DFT results

LDA gives Fe₃C₂ [Pnma] a magnetic moment per atom of 0.68 Bohr magnetons per atom.